Simulation summary

* Zr2WCr2Mo (C2/m): revTPSS (remark: doubtful: it includes the strain energy of another functional's geometry) heat of formation -0.03 eV per atom
* NiAg3 (P63/mmc): HSE (remark: doubtful: it includes the strain energy of another functional's geometry) heat of formation 0.23 eV per atom